Simulation summary

* amorphous HfO2 with 6.7×10¹⁴ OH/cm², reaction O-H* + HfCp(NMe2)3 → O-Hf(C5H5)(NMe2)2* + HNMe2 (HfCp(NMe2)3 = (cyclopentadienyl)tris(dimethylamido)hafnium) at a full inhibitor layer of acetylacetone (enol) (bound by Hacac + OH* → C5H7O2* + H2O; 3.3 per nm²), less one molecule per cell,, 1.19 nm² cell, gas at 10 Pa: transition-state theory on optB88-vdW//r2SCAN+rVV10 (remark: not checked against measurements; a surface atom is drawn up, over an unknown barrier; an unconfirmed saddle; one patch of a glass that a learned potential made; with estimated vibrations) log₁₀ of the net reaction rate per surface site (s⁻¹) at 150 °C, side reactions ignored -10.1, log₁₀ of the net reaction rate per surface site (s⁻¹) at 250 °C, side reactions ignored -9.1, log₁₀ of the net reaction rate per surface site (s⁻¹) at 350 °C, side reactions ignored -8.4
* amorphous TiO2 with 4.1×10¹⁴ OH/cm², dichlorobis(cyclopentadienyl)hafnium adsorbed, 1.46 nm² cell: r2SCAN+rVV10 (remark: one patch of a glass that a learned potential made) change in surface dipole moment per simulation cell upon adsorption (positive when its positive end faces outward) 0.50 e Å, zero-point vibrational energy correction to E_ads 0.07 eV, entropy of adsorption in the harmonic approximation at 250 °C and 1 bar -212 J/(mol K)
* dissociation of Mo(C6H6)(CO)3⁺ into Mo(CO)3 and C6H6⁺ in the gas phase: ωB97M-V//ωB97X-D3(BJ) (remark: not checked against measurements) reaction energy for dissociation at 0 K 4.77 eV
* gaseous LaI3, name: lanthanum triiodide: ωB97M-V//ωB97X-D3(BJ) change in cation energy upon geometry optimization from the neutral structure (cation rearranges) -1.02 eV, anion energy change on optimisation from the neutral molecule's geometry -0.23 eV
* p-OSG (SiCOH) with 2 CH3 per 3 Si (cell composition Si27C18O45H54), reaction Si-CH3 + HCl → Si-Cl + CH4 of one molecule with one Si-CH3 bond, at one 1.83 Å bond picked as typical, with the attacked Si bonded to 3 O and 1 C, and the leaving C to 3 H and 1 Si at angles of 110°, 110° and 112° to the bond, before the molecule comes: r2SCAN+rVV10 (remark: the glass is a bond-switching model) Bader effective charge of the Si being attacked 3.16 e, Bader charge of the leaving carbon -0.74 e
* α-cristobalite SiO2(101) with 4.9 single silanols per nm², band of the antisymmetric Si-O stretch of O bonded to C and Si (mixed with the skeletal bend at Si bonded to C and three O; one mode per cell) at the reacting site after the step O-H* + SiPh(OMe)3 → O-SiPh(OMe)2* + MeOH, 1.6 nm² cell: rev-vdW-DF2 (remark: such values missed their lab check in r2SCAN+rVV10; the product may have lower forms) harmonic frequency 778 cm-1
* Sb-doped tetragonal (P42/nmc) HfO2 with Sb on 18.8% of cation sites and compensating vacancies on 4.69% of O sites, stress-free, one quasi-random Hf26Sb6O61 cell: DFT-r2SCAN (remark: the same calculation in r2SCAN+rVV10 missed its lab check; the tetragonal cell is distorted, and is tetragonal only on average) mean static relative permittivity at constant strain 29.0, minimum principal value of the static relative permittivity tensor at fixed strain 23.0, middle principal static relative permittivity at fixed strain 30.8, highest principal static relative permittivity at constant strain 33.3
* wurtzite Al0.796Sc0.204N, 180° domain wall, (10-10) wall plane, the zigzag inversion boundary IDB*, one random arrangement of 216 sites: HSE06 on r2SCAN+rVV10 geometries (remark: not checked against measurements) domain-wall energy 181 mJ/m²
* non-crystalline In–Ga–Zn oxide with [In]:[Ga]:[Zn] = 5:1:6, Zn atom (bonded to 5 O; to 4 O without the defect; 3.89 Å from the defect) at interstitial H (charge -1; as H on metal; nearest metals In at 1.9 Å, In at 1.9 Å, In at 2.8 Å, Zn at 3.0 Å and Zn at 3.2 Å): DFT-r2SCAN (remark: such values missed their lab check; a learned potential made the glass; usually not the lowest form at this charge) nuclear quadrupole coupling constant C_Q of ⁶⁷Zn -17.8 MHz, EFG asymmetry parameter η 0.11
* amorphous In-Ga-Zn oxide (In:Ga:Zn = 1:1:2), O atom (bonded to 1 Ga and 2 Zn; 3.37 Å from the defect) at an O vacancy (charge 0; the missing O was bonded to 2 Ga and 1 Zn; nearest metals Ga at 1.5 Å, Ga at 1.8 Å, Ga at 3.2 Å, Zn at 3.3 Å and Zn at 3.4 Å): DFT-r2SCAN (remark: such values missed their lab check; a learned potential made the glass; includes a lasting rearrangement of the glass) ¹⁷O C_Q 3.99 MHz, EFG asymmetry parameter η 0.89
* second intermediate in the aqueous cleavage of the Ge-O bond of GeCl3-OGeH3 (a cluster model of GeO2) by H2O2 (keeping its O-O bond), 3 further explicit waters, etchant at 1 mol/L, associative path; at this point: adduct: B3LYP-D4/C-PCM d(Ge–O) for the bond to the leaving group 1.790 Å
* one Ir atom on free-standing monolayer h-BN with a six-atom hole (one ring) whose 6 rim atoms each carry one H: HSE06+rVV10 on r2SCAN+rVV10 geometries (remark: not checked against measurements; the top is a crossing of two electronic states; a trap on the path costs more to leave; assumes that the spin changes freely; leaving the opening costs more; this method shows no barrier at that structure) permeation barrier across the sheet, referenced to the landing site -0.10 eV